| compound | system | method | remark | ⁹⁹Tc hyperfine A-tensor eigenvalue with the smallest absolute value [MHz] | ⁹⁹Tc hyperfine A-tensor eigenvalue with the middle absolute value [MHz] | ⁹⁹Tc hyperfine A-tensor eigenvalue with the largest absolute value [MHz] | core-polarization contribution to the ⁹⁹Tc isotropic hyperfine coupling [MHz] |
|---|---|---|---|---|---|---|---|
| cubic diamond (C) | substitutional Tc (TcC), charge +1, spin 1, about Td symmetry, nucleus: Tc with 12 C at 1.84 to 2.58 Å, part of the defect and with the most spin | HSE06 | transition-metal guests' couplings missed their lab check; the orbital term is left out, and may be large | -193 | -193 | -193 | -69.3 |